- Ba2IrO4 (space group I4/mmm), Rb substituting for Ba, 1 in 10: HSE06 substitution energy 3.6 eV
- Cd3Zn3S4Se2 (space group P-4m2, tetragonal), neutral cadmium antisite on the zinc site (Cd(Zn)) (next to 2 S and 2 Se), 24-atom supercell, referenced to the pure elements: BLYP+D3(BJ) formation energy 0.4 eV
- V4GaGe (space group P4/mmm): PBEsol+DMFT largest lasting moment of a d shell in the paramagnet 0.228 μB, largest instantaneous moment of a d shell 1.896 μB, mass enhancement of the quasiparticles 1.303
- CrP2 (space group C2/m), (100) surface, 10.6 Å film: r2SCAN work function 4.7 eV
- YCuO3 (yttrium copper oxide) (space group Pbcm, orthorhombic), (010) surface, 12.1 Å thick: PBEsol ionization potential 5.4 eV
- K2P2O5F2 (space group C2/c), Cs substituting for K, 1 in 8: LDA (remark: doubtful: it includes the strain energy of another functional's geometry) substitution energy 0.3 eV
- ZrTi2N3 (zirconium titanium nitride) (space group P-3m1, trigonal), nitrogen-site phosphorus (P(N)) (site 4 of 4), 1/24 substitution: r2SCAN density of states within about 0.4 eV of the Fermi level 0.386 states/eV per atom
- MnPt8 (space group I4/mmm), neutral Pt vacancy (next to 1 Mn and 11 Pt), 27-atom cell: r2SCAN (remark: doubtful) net spin moment of the cell 14.08 μB
- NaLiPb2S3 (space group Cm): r2SCAN volume 26 Å³ per atom
- Ba2MgAu4Ge3 (space group P-4m2), neutral Au-on-Ge antisite (4-fold site), 30-atom cell, from the pure elements: r2SCAN formation energy 0.2 eV
- Mg-Pd-In compound Mg3Pd2In (space group P4/mmm, tetragonal), (110) surface, 6.6 Å thick: HSE06 (remark: doubtful) work function 3.9 eV
- Fe-Pt-Zn compound FePt5Zn4 (space group P4/mmm, tetragonal), (110) surface, 7.9 Å thick: HISS (remark: doubtful: it includes the strain energy of another functional's geometry) surface energy 1.9 J/m²